Computed values

Crystal & System & Method & Remark & Kinetic energy left in the outward centre-of-mass motion of HfF$_{4}$ once free of the surface, estimated for a recoil of 9.157 eV [eV] \\
\hline
rearranged form of amorphous HfO2 with F, then modified (O replaced by 2 F: 2.5 per nm²) & recoil ejection of HfF4 from the surface, kick along the outward normal to the group HfF4 as a whole with ligands that it shared with its neighbours, which has 1 Hf-F, 1 Hf-O and 3 F-Hf bonds to the surface and whose Hf lies 1.86 Å below the highest atom, 1.19 nm² cell at 0 K & r²SCAN molecular dynamics & not checked against measurements; may be off, as the trajectory didn't conserve energy well; a learned potential made the glass & 0.52 \\